DFT results

[HSE06+BSE] trigonal ZnSnTeO6 [P312, #149]: RI at 589 nm (incl. excitons) = 2.030
[HSE06+BSE] orthorhombic HfZrO4 (hafnium zirconate) [Pmn21, #31], uniaxial strain ε = +1.5% along [100]: RI at 589 nm (incl. excitons) = 2.418
[HSE06+BSE] orthorhombic AlBN2 [Pmc21, #26], biaxially strained by +1% in the (001) plane: RI at 589 nm (incl. excitons) = 2.256
[HSE06+BSE] orthorhombic Al3GaSi2O10 [Pnn2, #34]: RI at 589 nm (incl. excitons) = 1.714
[HSE06+BSE] monoclinic Mg3ZnO4 [C2/m, #12]: RI at 589 nm (incl. excitons) = 1.927
[HSE06+BSE] rocksalt sodium bromide: RI at 589 nm (incl. excitons) = 1.908; vs observed: refractive index 1.6412 (B1, at 589 nm)
[G0W0+BSE] baddeleyite-type hafnium dioxide, [001]–[010] shear strain: +3.38%: RI at 589 nm (incl. excitons) = 2.203; vs observed: HfO2 (monoclinic, P21/c): refractive index 1.89 (film, at 630 nm, sputtered 180 min, 780 nm thick, spectrophotometry)
[HSE06+BSE] monoclinic zirconium oxide [P21/c, #14], external pressure of 5 GPa: RI at 589 nm (incl. excitons) = 2.323; vs observed: ZrO2 (baddeleyite, P21/c) at ambient pressure: refractive index 2.2 (at 589 nm)
[HSE06+BSE] tetragonal Ca2SSe [P4/mmm, #123], biaxially strained by +1.5% in the (001) plane: RI at 589 nm (incl. excitons) = 2.465
[HSE06+BSE] tetragonal Ba2HFBr2 [P-4m2, #115]: RI at 589 nm (incl. excitons) = 2.080
[HSE06+BSE] Y2LuAlO6 [R-3], -1% biaxial strain in the (10-10) plane: RI at 589 nm (incl. excitons) = 2.089
[HSE06+BSE] trigonal Ca2MgS3 [P-3m1, #164]: RI at 589 nm (incl. excitons) = 2.415
[HSE06+BSE] Ba2Lu2O5 [P4/mmm], at 12 GPa: RI at 589 nm (incl. excitons) = 2.085
[HSE06+BSE] trigonal Sr2CdI6 [P-31m, #162], external pressure of 1.5 GPa: RI at 589 nm (incl. excitons) = 2.267
[HSE06+BSE] orthorhombic SrPbHf2O6 [Imm2, #44]: RI at 589 nm (incl. excitons) = 2.417
[HSE06+BSE] spinel MgGa2O4 [Fd-3m]: RI at 589 nm (incl. excitons) = 1.950; vs observed: refractive index 1.869 (spinel, single crystal, at 800 nm, ellipsometry)